| compound | method | remark | result |
|---|---|---|---|
| H_ad on free-standing ML InSe | r²SCAN+rVV10 | - | most stable charge with Fermi level in mid gap 1 e |
| chlorine atom replacing sulfur in a free-standing 1T-SnS2 monolayer | rev-vdW-DF2 | - | most stable charge with Fermi level in mid gap 1 e |
| vanadium on W's site beside a vacancy of S in free-standing monolayer 2H-WS2 | DFT-HSE06 | - | most stable charge with Fermi level in mid gap -1 e; highest stable charge 0.00 e; lowest stable charge -1 e |
| niobium atom replacing hafnium in a free-standing 1T-HfSe2 monolayer | r²SCAN+rVV10 | - | most stable charge with Fermi level in mid gap 0.00 e |
| Cu_Te in free-standing monolayer 2H-MoTe2 | r²SCAN+rVV10 | - | most stable charge with Fermi level in mid gap 0.00 e |
| P on Se's site beside a vacancy of Se in the same plane in free-standing monolayer 2H-WSe2 | DFT-HSE06 | - | most stable charge with Fermi level in mid gap -1 e; highest stable charge 0.00 e; lowest stable charge -1 e |
| Cr on Mo's site beside O on S's site in free-standing monolayer 2H-MoS2 | DFT-HSE06 | - | most stable charge with Fermi level in mid gap 0.00 e; highest stable charge 0.00 e; lowest stable charge -1 e |
| Rh on Mo's site in free-standing monolayer 2H-MoSe2 | DFT-HSE06 | - | most stable charge with Fermi level in mid gap 0.00 e; highest stable charge 1 e; lowest stable charge -1 e |
| isolated P adatom on an unsupported hBN monolayer | DFT-HSE06 | - | most stable charge with Fermi level in mid gap 0.00 e; highest stable charge 1 e; lowest stable charge -1 e |
| Cl on O's site in free-standing monolayer BiOCl | r²SCAN+rVV10 | - | most stable charge with Fermi level in mid gap 1 e |
| a vacancy on an inner site of N in free-standing monolayer WSi2N4 | dielectric-dependent range-separated hybrid r²SCAN | a charge is only barely stable | most stable charge with Fermi level in mid gap 0.00 e; highest stable charge 1 e; lowest stable charge -2 e |
| 1T-PtSe2 (monolayer, free-standing), defect: Bi adatom | rev-vdW-DF2 | - | most stable charge with Fermi level in mid gap 0.00 e |
| Cd_Ga in free-standing monolayer GaSe | DFT-HSE06 | - | most stable charge with Fermi level in mid gap -1 e; highest stable charge 1 e; lowest stable charge -1 e |
| a vacancy of Se in free-standing monolayer 1T-ZrSe2 | dielectric-dependent range-separated hybrid r²SCAN | - | most stable charge with Fermi level in mid gap 2 e; highest stable charge 2 e; lowest stable charge 0.00 e |
| Se on Sn's site in free-standing monolayer 1T-SnSe2 | DFT-HSE06 | a charge is only barely stable | most stable charge with Fermi level in mid gap 0.00 e; highest stable charge 2 e; lowest stable charge 0.00 e |
| S adatom at the Se surface of suspended single-layer Janus 2H-WSSe | r²SCAN+rVV10 | - | most stable charge with Fermi level in mid gap 0.00 e |